Calculations on monoclinic NaSbO3 (sodium antimonate) in No. 12 with r²SCAN yield a formation energy from the elements of -1.69 eV per atom. Calculations on tetragonal PtCo2TiH in No. 123 with r²SCAN yield a magnetization M of 0.19 μ_B/atom. With GGA-PBE, we obtain for monoclinic Sn5MgBa in No. 9 a volume per atom of 36.0 Å³/atom. With r²SCAN+U, we obtain for Co2TeO6 in P42/mnm a magnetization M of 0.00 μ_B/atom. With r²SCAN+U, we obtain for orthorhombic CoCsO2 in No. 69 a calculated band-gap energy of 1.86 eV. With r²SCAN, we obtain for BaY2MgO5 in Immm a formation energy from the elements of -3.43 eV per atom. Calculations on MnTcO3 in R3 with r²SCAN+U yield a largest atomic magnetic moment of 4.19 Bohr magnetons and a spontaneous magnetization of 1.63 T. With r²SCAN, we obtain for orthorhombic Ni3ZnMg2O6 in No. 47 a volume per atom of 9.2 Å³/atom.